| crystal | symmetry | system | theory | electron affinity (EA) [eV] |
|---|---|---|---|---|
| BiSbSeTe2 | - | nanosheet | PBE+D3(BJ) | 4.5 |
| orthorhombic KLaC2O6(100) slab | Pmn2_1 | 5.1 Å thin film | PBE+D3(BJ) | 2.4 |